Task: estimate the HSE06 hybrid DFT result for LiTl2GaF6 (space group Fm-3m).
Answer: formation energy from the elements -2.47 eV per atom

Task: estimate the r2SCAN meta-GGA result for hexagonal NaRh<sub>6</sub>GeAs<sub>3</sub> (space group P-6m2).
Answer: formation energy from the elements -0.60 eV per atom